Crystal, Case, Functional, Remark, Result
hydroxylated (0001) surface of α-quartz SiO2 with 9.7 geminal silanol groups nm⁻², "etch step (*O)SiF3 + HF(g) + NH3(g) → *OH + NH3(g) + SiF4(g) (HF breaking the last Si-O back bond, with NH3 as the proton's relay; once the site has reacted with 1 HF), surface unit cell of 1.44 nm²", RPBE//r²SCAN+rVV10, not checked against measurements; a proton is already shared or passed in the adsorbed state, co-adsorption energy of both molecules before reaction (negative if bound) -0.67 eV
hydroxylated β-Ga2O3(010) with surface densities of 5.8 nm⁻² terminal OH and 5.8 nm⁻² bridging OH, "etch step *Ga + *OH + HF(g) + H2O(g) → *Ga-F + H2O(g) + H2O(g) (HF turning OH into H2O, with H2O as the proton's relay), 1.37 nm² supercell", RPBE//r²SCAN+rVV10, not checked against measurements, "co-adsorption energy of both molecules before reaction (negative if bound) -0.48 eV; reaction energy (from the separated reactants to the separated products) 0.04 eV; reaction energy (from the separated reactants to the separated products, at the best site found) -0.50 eV; reaction energy (from the separated reactants to the adsorbed products, before desorption) -0.90 eV"
H-terminated Si(110) (one H per surface Si atom), "etch step (*Si)(*SiH)2SiH + H2O(g) + NH3(g) → (*Si)(*SiH)2Si(OH) + H2(g) + NH3(g) (H2O replacing H, with NH3 as the proton's relay), 1.25 nm² supercell", RPBE//r²SCAN+rVV10, not checked against measurements, "co-adsorption energy of both molecules before reaction (negative if bound) -0.13 eV; reaction energy (from the separated reactants to the separated products) -0.37 eV; reaction energy (from the separated reactants to the adsorbed products, before desorption) -0.37 eV; desorption energy of both gaseous products 0.00 eV"
dimerized Ge(100)-(2×1) with one terminal Ge-H bond per dimer atom, "etch step (*Ge)2GeF2 + HF(g) + HF(g) → (*Ge)GeF3 + *GeH + HF(g) (HF breaking the Ge-Ge back bond, with a second HF as the proton's relay; once the site has reacted with 1 HF), 1.28 nm² supercell", r²SCAN+rVV10, not checked against measurements, "co-adsorption energy of both molecules before reaction (negative if bound) -0.97 eV; reaction energy (from the separated reactants to the separated products) -0.12 eV; reaction energy (from the separated reactants to the adsorbed products, before desorption) -0.42 eV; desorption energy of the gaseous product 0.29 eV"
non-crystalline Si3N4 with surface concentrations [NH2] = 4.3 nm⁻² and [NH] = 4.3 nm⁻², "etch step (*N)2(*NH)Si(NH2) + HF(g) + HF(g) → (*N)2SiF(NH2)···*NH2 + HF(g) (HF adding across the Si-N back bond (to *NH), with a second HF as the proton's relay), at the Si initially bonded to N at 1.71, 1.71, 1.81 and 1.85 Å, 1.16 nm² cell", r²SCAN+rVV10, "not checked against measurements; a proton is already shared or passed in the adsorbed state; one patch of a glass that a learned potential made; one site of one small amorphous model; the surface is metastable, as it has a lower form", co-adsorption energy of both molecules before reaction (negative if bound) -1.93 eV
hydroxylated α-Al2O3(0001) surface (15.3 bridging OH/nm²), "etch step *Al + *OH + HF(g) + H2O(g) → *Al-F + H2O(g) + H2O(g) (HF turning OH into H2O, with H2O as the proton's relay), surface unit cell of 1.37 nm²", rev-vdW-DF2//r²SCAN+rVV10, not checked against measurements, "co-adsorption energy of both molecules before reaction (negative if bound) -1.29 eV; reaction energy (from the separated reactants to the separated products, at the best site found) -0.70 eV"
"AlN(10-10), with one OH on each top Al and one H on each top N", "etch step *Al + *NH + HCl(g) + H2O(g) → *Al-Cl + *NH-H + H2O(g) (HCl splitting its H-Cl bond over Al and NH, with H2O as the proton's relay), 0.93 nm² cell", RPBE//r²SCAN+rVV10, "not checked against measurements; the surface is metastable, as it has a lower form", "co-adsorption energy of both molecules before reaction (negative if bound) -0.14 eV; reaction energy (from the separated reactants to the separated products) 2.33 eV; reaction energy (from the separated reactants to the adsorbed products, before desorption) 2.29 eV"
"a-Si2N2O (1.7 NH2 nm⁻², 3.4 OH nm⁻², 3.4 NH nm⁻²)", "etch step (*NH)2(*O)Si(OH) + HF(g) + H2O(g) → (*NH)2SiF(OH) + *OH + H2O(g) (HF breaking the Si-O back bond, with H2O as the proton's relay), Si site, starting coordination 2 O (1.62, 1.66 Å) + 2 N (1.70, 1.73 Å), rupture of the 1.66 Å bond, lateral cell area 1.18 nm²", rev-vdW-DF2//r²SCAN+rVV10, "not checked against measurements; one patch of a glass that a learned potential made; one site of one small amorphous model; the surface is metastable, as it has a lower form", co-adsorption energy of both molecules before reaction (negative if bound) -1.55 eV
GaN(10-10) with coadsorbed NH2 (one on each surface Ga) and H (one on each surface N), "etch step *Ga + *NH + HF(g) + H2O(g) → *Ga-F + *NH-H + H2O(g) (HF splitting its H-F bond over Ga and NH, with H2O as the proton's relay), 0.99 nm² supercell", rev-vdW-DF2//r²SCAN+rVV10, not checked against measurements, "co-adsorption energy of both molecules before reaction (negative if bound) -1.44 eV; reaction energy (from the separated reactants to the separated products) 1.61 eV; reaction energy (from the separated reactants to the separated products, at the best site found) 0.88 eV; reaction energy (from the separated reactants to the adsorbed products, before desorption) 0.77 eV"
"fluorinated wurtzite ZnO(0001), with 5.6 bridging F per nm²", "etch step *ZnF2 + *O + HF(g) + H2O(g) → *ZnF2-F + *O-H + H2O(g), where F is shared with Zn and Zn (HF splitting its H-F bond over ZnF2 and O, with H2O as the proton's relay), surface unit cell of 1.08 nm²", rev-vdW-DF2//r²SCAN+rVV10, not checked against measurements; the polar slab has an unscreened field, "co-adsorption energy of both molecules before reaction (negative if bound) -1.90 eV; reaction energy (from the separated reactants to the separated products, at the best site found) -0.67 eV"
"GaAs(100)-(2×2), ending in As dimers with one H each", "etch step *Ga + *AsH + HCl(g) + H2O(g) → *Ga-Cl + *AsH-H + H2O(g) (HCl splitting its H-Cl bond over Ga and AsH, with H2O as the proton's relay), 1.28 nm² cell", HSE06-D3(BJ)//r²SCAN+rVV10, not checked against measurements, "co-adsorption energy of both molecules before reaction (negative if bound) -0.79 eV; reaction energy (from the separated reactants to the separated products) -0.57 eV; reaction energy (from the separated reactants to the adsorbed products, before desorption) -0.91 eV; desorption energy of the gaseous product 0.34 eV"
surface-fluorinated rutile TiO2(110) with F coverages of 5.2 nm⁻² (terminal) and 5.2 nm⁻² (bridging), "etch step *TiF2 + *O + HF(g) + H2O(g) → *TiF2-F + *O-H + H2O(g) (HF splitting its H-F bond over TiF2 and O, with H2O as the proton's relay), initial-state bond distances from one Ti at the site: 1.86, 1.90, 1.90 and 2.02 Å to O, 1.97 and 1.97 Å to F, surface cell of 1.15 nm²", HSE06-D3(BJ)//r²SCAN+rVV10, "not checked against measurements; sensitive to the slab's thickness; the surface is metastable, as it has a lower form", co-adsorption energy of both molecules before reaction (negative if bound) -0.79 eV; reaction energy (from the separated reactants to the separated products) 0.63 eV